Calculated properties

- RbLuMnTe3 in Cmcm, orthorhombic: r2SCAN+rVV10 heat of formation -1.3 eV/atom
- Ni12Pd2Si7 in P-6: r2SCAN plasma energy ħω_p 4.06 eV, root-mean-square Fermi velocity 4.66 ×10⁵ m/s, ρ_0λ product 14.3 ×10⁻¹⁶ Ω m², smallest intraband plasma frequency 3.57 eV, ω_p,max 4.89 eV, product of bulk resistivity and mean free path (ρ_0λ) along the optimal axis 9.13 ×10⁻¹⁶ Ω m²